Simulation summary

| Compound | Method | Energy difference ΔE with respect to the starting configuration [eV] |
|---|---|---|
| Si: the Si(001) surface with 1 As, 2 P and 2 H added, structure 926c9c | PBEsol | -1.27 |
| HfO2: the (−111) surface of monoclinic HfO2 with 3 F and 3 H added, structure 88b77b | PBEsol | -1.45 |